DFT results

hcp Al (space group P6_3/mmc, no. 194), substitutional Li atom, Li doping level: 2.78% by GGA-PBEsol (remark: doubtful) => N(E) within ~0.4 eV of E_F 0.381 states/eV per atom
CaPt2B2C (space group I4/mmm), neutral Pt interstitial, 30-atom cell by r2SCAN meta-GGA => N(E) within ~0.4 eV of E_F 0.173 states/eV per atom